Calculated properties

Calculations on Mn substituting for Ni (14-fold site) in ScNi5Al4 (space group P4/mmm) (1 in 20) with DFT-LDA (remark: doubtful: it includes the strain energy of another functional's geometry) yield an energy of substitution of 1.0 eV.
With DFT (PBEsol), we obtain for the point defect Mn_Rh in Bi2 Rh3 S2 (space group R-3m, no. 166) (on 1 of 12 sublattice sites) an energy of substitution of 0.3 eV.
With r2SCAN meta-GGA, we obtain for the point defect Nb_Ta in Al1 Co1 Ni1 Ta1 (space group F-43m, no. 216) (on 1 of 8 sublattice sites) (remark: doubtful: it includes the strain energy of another functional's geometry) an energy of substitution of -1.2 eV.
With DFT (PBEsol), we obtain for Br substituting for Se (site 3 of 5) in Cd7ZnSe5Te3 (space group P3m1) (1 in 15) an energy of substitution of 0.4 eV.
With GAM, we obtain for Ta substituting for Ti (site 2 of 2) in Ti3SnC (space group C2/m) (1 in 18) (remark: doubtful: it includes the strain energy of another functional's geometry) an energy of substitution of 0.8 eV.
Calculations on the point defect Hg_In (site 3 of 4) in As7 Ga3 In4 (space group Cm, no. 8) (on 1 of 12 sublattice sites) with OFR2 (remark: doubtful: it includes the strain energy of another functional's geometry) yield an energy of substitution of 1.2 eV.
Calculations on Pd substituting for Ti in NiAs-type TiSe (space group P63/mmc) (1 in 18) with r2SCAN meta-GGA yield an energy of substitution of 1.5 eV.
With MS1, we obtain for the point defect As_N in Ba3 F3 N1 (space group P21/m, no. 11) (on 1 of 4 sublattice sites) (remark: doubtful: it includes the strain energy of another functional's geometry) an energy of substitution of -0.6 eV.
Calculations on the point defect Sn_P (site 5 of 6) in B1 Ga4 In1 P6 (space group P3m1, no. 156) (on 1 of 24 sublattice sites) with DFT (PBEsol) (remark: doubtful) yield an energy of substitution of 2.2 eV.
Calculations on the point defect S_Se in ordered Sb2Se0.5Te2.5 (space group R3m, no. 160) (on 1 of 4 sublattice sites) with r2SCAN+D3(BJ) yield an energy of substitution of 0.1 eV.
Calculations on the point defect Pb_In in Ag1 Cl6 In1 Li2 (space group R3, no. 146) (on 1 of 4 sublattice sites) with r2SCAN meta-GGA yield an energy of substitution of 1.6 eV.
Calculations on the point defect Br_Se in Pt2 Rb1 Se3 (space group R-3m, no. 166) (on 1 of 12 sublattice sites) with PET-MAD-S 1.6 (machine-learned potential) yield an energy of substitution of 0.4 eV.
With rVV10, we obtain for the point defect Bi_Sb (next to 6 Te) in Ge1 S1 Sb4 Te6 (space group P-3m1, no. 164) (on 1 of 12 sublattice sites) an energy of substitution of -0.2 eV.
With PET-OMat-S (machine-learned potential), we obtain for the point defect Mn_Rh in Cu2 Rh1 Sc1 (space group P4/mmm, no. 123) (on 1 of 8 sublattice sites) an energy of substitution of 2.0 eV.
Calculations on Bi substituting for Sb (next to 1 Al and 3 In) in In5AlAs4Sb2 (space group P1) (1 in 4) with optPBE-vdW (remark: doubtful: it includes the strain energy of another functional's geometry) yield an energy of substitution of 0.4 eV.
With DFT-LDA, we obtain for the point defect Te_W in tungstenite (tungsten disulfide) (space group P63/mmc, no. 194) (on 1 of 8 sublattice sites) an energy of substitution of 6.2 eV.